Compound & Symmetry & Theory & Remark & Result \\
\hline
intermetallic Mn$_{4}$Co$_{5}$Zn & P4/mmm & r2SCAN meta-GGA & - & principal component of the electric field gradient at the zinc site -1.50 ×10²¹ V/m²; quadrupole asymmetry parameter for zinc 0.00; absolute value of the nuclear quadrupole coupling constant of zinc 4.42 MHz; max. NQR freq. (Zn) 1.33 MHz \\
actinium aluminum tungsten oxide (AcAlWO$_{6}$) & P-31c & r2SCAN meta-GGA & - & VB1–VB2 splitting 0.26 eV \\
cesium mercury telluride (Cs$_{2}$HgTe$_{2}$) & I4/mmm & r²SCAN+rVV10 & - & hole effective mass in the ab plane 1.1 m_0; effective mass of holes in the c direction 3.5 m_0 \\
PrGdH$_{2}$Br$_{4}$ & P-6m2 & r²SCAN+rVV10 & 4f levels left out & computed band gap 3.3 eV \\
yttrium manganese boride (Y$_{2}$MnB$_{10}$) & Pbam & r2SCAN meta-GGA & - & shear modulus 111 GPa; modulus of elasticity in tension 277 GPa; Poisson's ratio 0.25; density ρ 4.36 g/cc; hydrostatic bulk modulus 185 GPa; universal elastic anisotropy (A$_{U}$) 1.0 \\
Y2ScInS6 & R3 & r²SCAN shifted to the HSE06 gap & - & ordinary refractive index at 589 nm 2.69; refractive index n$_{c}$ at 589 nm 2.68 \\
strontium calcium bismuth nitride (SrCa$_{2}$BiN) & P4/mmm & r²SCAN+rVV10 & - & energy above the convex hull 20 meV per atom; energy of cohesion 3.93 eV atom⁻¹; density ρ 5.23 g/cc; E$_{form}$ (SOC) -1.170 eV atom⁻¹ \\
intermetallic Mg$_{5}$Pt$_{2}$ & Ibam & r2SCAN meta-GGA & - & plasma frequency ω$_{p}$ 5.90 eV; root-mean-square Fermi velocity 8.28 ×10⁵ m/s; ρλ 12.6 ×10⁻¹⁶ Ω m²; ħω_p,min 5.36 eV; largest principal plasma frequency 6.58 eV; figure of merit ρλ along the optimal transport axis 10.7 ×10⁻¹⁶ Ω m² \\